| Compound | Case | Theory | Remark | Principal value of A(⁶⁹Ga) closest to zero [MHz] | ⁶⁹Ga principal hyperfine coupling constant (second largest in magnitude) [MHz] | ⁶⁹Ga principal hyperfine coupling constant (largest in magnitude) [MHz] |
|---|---|---|---|---|---|---|
| wurtzite GaN | pair made of a Mn-for-Ga substitution and a Zn-for-Ga substitution, charge -1, spin 2, about Cs symmetry, nucleus: Ga with 4 N at 1.95 Å, 3.2 Å from the atom with the most spin, mean of 2 alike | hybrid DFT (HSE06) | the isotropic part lacks core polarization | 8.04 | 8.27 | 10.2 |